First-principles data

Within PBEsol, In2SnSiO7 [Cm, monoclinic] is found to have an electron effective mass of 0.27 mₑ.